Calculated properties

With dielectric-dependent range-separated hybrid r2SCAN, we obtain for freestanding 2H-WS₂ monolayer with neighboring W and S vacancies a stable charge state at midgap Fermi level of 0.00 e, a highest stable charge state of 1 e and a lower limit of the stable charge-state range of -2 e.

With rev-vdW-DF2, we obtain for S adatom on freestanding monolayer 1T-ZrS₂ a stable charge state at midgap Fermi level of 0.00 e.